Simulation summary

r²SCAN+SOC gives RbLi₂PSe₄ (space group No. 121) a valence split off energy of 0.20 eV, a valence spin splitting of 25 meV, a valence spin splitting coefficient α of 0.27 eV Å and a conduction spin splitting of 0.00 meV. r²SCAN+SOC gives Mg₂Cd₂Te₃Se (space group No. 5) a valence split off energy of 0.73 eV, a valence spin splitting of 1 meV, a valence spin splitting coefficient α of 0.10 eV Å, a conduction spin splitting of 0.00 meV and a conduction spin splitting coefficient α of 0.09 eV Å. r²SCAN+SOC predicts that wurtzite CdSe (space group P63mc) has a valence split off energy of 0.35 eV, a valence spin splitting of 0.00 meV, a conduction spin splitting of 0.00 meV and a conduction spin splitting coefficient α of 0.06 eV Å. r²SCAN+SOC predicts that Li₆GeO₄Br₂ (space group No. 216) has a valence split off energy of 0.32 eV, a valence spin splitting of 0.00 meV and a conduction spin splitting of 0.00 meV. r²SCAN+SOC gives LuAlO₃ (space group No. 62) a valence split off energy of 0.058 eV, a valence spin splitting of 0.00 meV, a valence spin splitting coefficient α of 0.00 eV Å, a conduction spin splitting of 0.00 meV and a conduction spin splitting coefficient α of 0.00 eV Å. r²SCAN+SOC gives antifluorite Na₂S (space group No. 225) a valence split off energy of 0.074 eV, a valence spin splitting of 0.00 meV, a valence spin splitting coefficient α of 0.00 eV Å, a conduction spin splitting of 0.00 meV and a conduction spin splitting coefficient α of 0.00 eV Å. r²SCAN+SOC gives KLi₃Ca₄Cl₁₂ (space group No. 204) a valence split off energy of 0.020 eV, a valence spin splitting of 0.00 meV, a valence spin splitting coefficient α of 0.00 eV Å, a conduction spin splitting of 0.00 meV and a conduction spin splitting coefficient α of 0.00 eV Å. r²SCAN+SOC gives Ba₂TeI₂ (space group No. 164) a valence split off energy of 0.79 eV, a valence spin splitting of 0.00 meV, a valence spin splitting coefficient α of 0.00 eV Å, a conduction spin splitting of 0.00 meV and a conduction spin splitting coefficient α of 0.00 eV Å.